rVV10 run on rutile-type ruthenium dioxide, [110]–[001] shear strain: +1.8% finished: N(E) within ~0.2 eV of EF = 0.618 states/eV per atom, energy difference ΔE with respect to the unstrained lattice = 1.172 meV atom⁻¹, shear stress σs = 1.929 GPa
PBEsol run on PtNi3Ge2 (P4mm) finished: N(E) within ~0.2 eV of EF = 0.232 states/eV per atom, Drude plasma energy ħω_p averaged over directions = 3.147 eV, ωp (basal plane) = 3.315 eV, c-axis Drude plasma frequency = 2.783 eV, bulk resistivity × MFP, directional mean = 25.30 10⁻¹⁶ Ω m², ρ0λ within the basal plane = 21.96 10⁻¹⁶ Ω m²
HSE06 run on Mg5PdIn (P4/mmm, tetragonal) finished: N(E) within ~0.2 eV of EF = 0.281 states/eV per atom
MS1 run on barium antimonate (P4/mmm, tetragonal), (001) plane strained biaxially by +2% finished: N(E) within ~0.2 eV of EF = 0.256 states/eV per atom, energy difference ΔE with respect to the unstrained lattice = 10.20 meV atom⁻¹, mean biaxial stress (tension positive) = 5.747 GPa
LDA+SOC run on LaPdZnGe2 (I-4m2, tetragonal), (110) plane strained biaxially by +2% finished: N(E) within ~0.2 eV of EF = 0.266 states/eV per atom
vdW-DF2 run on VTi3 (Fm-3m, cubic) (remark: doubtful) finished: N(E) within ~0.2 eV of EF = 1.925 states/eV per atom, Fermi-surface average of vF = 2.439 10⁵ m/s, electron spin polarization in an energy window around EF = -16.93 %, largest single-site spin moment (m_max) = 1.231 Bohr magnetons
WC run on Ta2NbMo3C3 (P3m1, trigonal) finished: N(E) within ~0.2 eV of EF = 0.363 states/eV per atom
HSE06 run on SrCa2Al (P4mm, tetragonal) finished: N(E) within ~0.2 eV of EF = 0.725 states/eV per atom, Fermi-surface average of vF = 3.632 10⁵ m/s
r2SCAN run on NbMoSSe3 (P3m1, trigonal) finished: N(E) within ~0.2 eV of EF = 0.443 states/eV per atom
HSE06 run on La2ZnO2 (I4/mmm, tetragonal) finished: N(E) within ~0.2 eV of EF = 0.356 states/eV per atom, G_Hill = 23.13 GPa, E_VRH = 61.25 GPa, elastic stiffness constant C11 = 115.8 GPa, elastic stiffness constant C12 = 43.47 GPa, elastic stiffness constant C13 = 32.05 GPa
r²SCAN+rVV10 run on Co5Al4Ge (P4/mmm, tetragonal) finished: N(E) within ~0.2 eV of EF = 0.355 states/eV per atom, electron spin polarization in an energy window around EF = 54.25 %, largest single-site spin moment (m_max) = 0.780 Bohr magnetons
BEEF-vdW run on Y3InN (Pm-3m), +2.25% biaxial strain in the (001) plane finished: N(E) within ~0.2 eV of EF = 0.447 states/eV per atom, energy difference ΔE with respect to the unstrained lattice = 12.71 meV atom⁻¹, mean biaxial stress (tension positive) = 3.864 GPa
optB88-vdW run on WFe (Cmmm, orthorhombic) finished: N(E) within ~0.2 eV of EF = 1.153 states/eV per atom
LDA run on CaPdAs (P-6m2, hexagonal) finished: N(E) within ~0.2 eV of EF = 0.457 states/eV per atom, Fermi-surface average of vF = 6.130 10⁵ m/s
HSE06 run on HfZr2CN2 (Immm, orthorhombic) finished: N(E) within ~0.2 eV of EF = 0.216 states/eV per atom
optB88-vdW run on GaSb3STe5 (R3m) finished: N(E) within ~0.2 eV of EF = 0.138 states/eV per atom